Simulation summary

Crystal	Symmetry	Functional	Formation energy per atom [eV/atom]
rhombohedral In2TeSe	R3m	PBE+D3(BJ)	-0.36